compound; space group; system; theory; result
intermetallic TbNb2Al4; I4/mmm, tetragonal; (3 0 1) facet; r2SCAN; γ_surf 1.9 J m-2
calcium bismuth telluride Ca8Bi5Te; I-4, tetragonal; -; r2SCAN+rVV10; "particle elongation (Gibbs–Wulff construction) 1; Wulff shape flatness 1.014; mean surface energy of the equilibrium morphology 0.74 J m-2; energy of formation of a 5 nm nanocrystal -1.000 eV per atom; equilibrium crystal shape (ECS) sphericity Ψ 0.97"